Simulation summary

PBEsol on HSE06 geometries predicts that the Fe_Ga-Sc_Ga associate in wurtzite GaN (P6₃mc) (defect charge 0, electron spin 5/2, point symmetry ~C1) has an integrated spin density summed over all Fe sites of 3.80 electrons, an integrated spin density summed over all Ga sites of 0.17 electrons, an integrated spin density summed over all N sites of 0.99 electrons and an integrated spin density summed over all Sc sites of 0.04 electrons.